DFT results

* rhombohedral Fe6GaSi [R-3m]: LDA largest local magnetic moment (spin contribution) 2.487 μ_B
* hexagonal CNaO5Pu [P63/mmc]: HSE06 largest local magnetic moment (spin contribution) 3.253 μ_B
* ScAgCu2F8 [I-4]: LDA+U (remark: doubtful) largest local magnetic moment (spin contribution) 0.821 μ_B
* triclinic C6H8Cl6Cu2N4 [P-1], ε_biax = -2.4% in the (001) plane, all other strains zero: LDA (remark: not the ground state) largest local magnetic moment (spin contribution) 0.049 μ_B